DFT results

We ran r2SCAN on Ba<sub>2</sub>Sc<sub>2</sub>O<sub>5</sub> (Pnma) and found that its rms displacement along one axis at 298 K (Ba) is 0.084 Å, its rms displacement along one axis at 298 K (Sc) is 0.075 Å and its rms displacement along one axis at 298 K (O) is 0.094 Å.
When electrons in Zn2SnSiAs4 (I-4) is calculated with r2SCAN with spin–orbit coupling, the Seebeck coefficient at 300 K (doping 1e+18 per cm³) is -183 μV/K, the Seebeck coefficient at 300 K (doping 1e+19 per cm³) is -107 μV/K and the Seebeck coefficient at 300 K (doping 1e+20 per cm³) is -64 μV/K.
We ran r2SCAN+rVV10 on CaYAgTe<sub>3</sub> (Pnma) (at 300 K) and found that its frequency below which heat is carried in 100 nm grains (50%) is 31 cm-1 and its frequency below which heat is carried in 100 nm grains (90%) is 110 cm-1.
When SrN2 (I4/mmm) is calculated with r2SCAN, the thermal expansion at 300 K (a) is 22.0 ppm/K, the thermal expansion at 300 K (b) is 22.0 ppm/K and the thermal expansion at 300 K (c) is 9.5 ppm/K.
When indium sulfide (In<sub>2</sub>S<sub>3</sub>) (Cc) is calculated with r2SCAN+rVV10 and r2SCAN, the strongest infrared line is 271 cm-1, the strongest infrared line's intensity is 360 km/mol, the total infrared intensity is 1505 km/mol and the highest polar longitudinal frequency is 376 cm-1.
We ran r2SCAN on Nb<sub>3</sub>Se<sub>4</sub> (P6<sub>3</sub>/m) and found that its plasma energy is 1.7 eV, its root mean square Fermi speed is 0.21 ×10⁶ m/s, its states of both spins at Fermi level is 0.58 per eV per atom, its electron phonon coupling lambda is 0.71, its transport electron phonon coupling is 1.11 and its phonon energy below which half of the transport coupling lies is 14 meV.
We ran r2SCAN on InAl3N4 (Cm) and found that its Frohlich mass (hole) is 2.2 m_e and its Frohlich mass (electron) is 0.26 m_e.
When YCuS2 (Pnma) is calculated with r2SCAN, the vibrational free energy (50 K) is 33 meV/atom, the vibrational free energy (100 K) is 29 meV/atom, the vibrational free energy (200 K) is 11 meV/atom, the vibrational free energy (298 K) is -18 meV/atom, the vibrational free energy (600 K) is -150 meV/atom and the vibrational free energy (1000 K) is -384 meV/atom.